{"compound": "Rb4IrS4", "space_group": "C2/m", "method": "HISS", "remark": "not the ground state; without LO-TO splitting", "highest phonon wavenumber at q = 0 (without LO–TO splitting) [1/cm]": 400}